1. adsorbate-free cubic-phase TaN(100) with structural distortion, surface Ta atom (bonded to H and 4 N, and to Si of the adsorbate; 0.5 Å below the adsorbate-free surface's top heavy atom; one of 2 alike) beside reacted SiH3 (split into SiH (on N and Ta) and 2 × H (on Ta)), adsorption density 0.65 nm⁻²: RPBE ΔSCF on r2SCAN+rVV10 geometries (remark: its lab check passed, but had no case like this; the thin slab distorts; the surface is metastable, as it has a lower form; the slab is probably too thin, so it may be 0.4 eV off; its calibration, in a metal, may not carry over; other products may be lower) core-level Ta 4f7/2 binding energy (from the Fermi level, calibrated to one measured line) 22.97 eV